DFT results

- a-SiO2 with F coverage of 4.1 nm⁻², C atom (bonded to 3 H and N; one of 4 alike) of intact adsorbed Mo(NtBu)2(NMe2)2, coverage 0.69 per nm²: r2SCAN ΔSCF on r2SCAN+rVV10 geometries (remark: not checked against measurements; one small patch, and a learned potential made the glass; the surface is metastable, as it has a lower form) core-level C 1s binding-energy shift (relative to C bonded to 3 H and N in gaseous Mo(NtBu)2(NMe2)2) 0.51 eV, initial-state part of the C 1s shift (relative to C bonded to 3 H and N in gaseous Mo(NtBu)2(NMe2)2) 1.16 eV, final-state (screening) part of the C 1s shift (relative to C bonded to 3 H and N in gaseous Mo(NtBu)2(NMe2)2) -0.65 eV
- amorphous Al2O3 with a surface OH density of 7.2 nm⁻², C atom (in a molecule with no bond to the surface; bonded to 2 H and 2 C; one of 2 alike) of intact adsorbed tricarbonyl(1,3-cyclohexadiene)ruthenium, coverage 0.90 per nm²: HSE06 ΔSCF on r2SCAN+rVV10 geometries (remark: not checked against measurements; one small patch, and a learned potential made the glass; the surface is metastable, as it has a lower form) core-level C 1s binding-energy shift (relative to C bonded to 2 H and 2 C in gaseous Ru(chd)(CO)3) -0.63 eV
- amorphous HfO2 with a surface OH density of 6.7 nm⁻², C atom (in a molecule with no bond to the surface; bonded to H and 2 C; one of 2 alike) of intact adsorbed pyrrole, coverage 0.84 per nm²: r2SCAN ΔSCF on r2SCAN+rVV10 geometries (remark: not checked against measurements; one small patch, and a learned potential made the glass) core-level C 1s binding-energy shift (relative to C bonded to H and 2 C in gaseous pyrrole) -0.81 eV, initial-state part of the C 1s shift (relative to C bonded to H and 2 C in gaseous pyrrole) 0.51 eV, final-state (screening) part of the C 1s shift (relative to C bonded to H and 2 C in gaseous pyrrole) -1.32 eV
- bare W(110), C atom (bonded to H and 2 C, and to W of the surface; C-C 1.47 to 1.49 Å, C-surface W 2.11 Å) of intact adsorbed Mo(C6H6)2, coverage 0.88 per nm²: RPBE ΔSCF on r2SCAN+rVV10 geometries (remark: not checked against measurements; partly dissociated, with a bond stretched by over 18%) core-level C 1s binding-energy shift (relative to C bonded to H, 2 C and Mo in gaseous Mo(C6H6)2, after adding the adsorbate-free surface's work function) -1.22 eV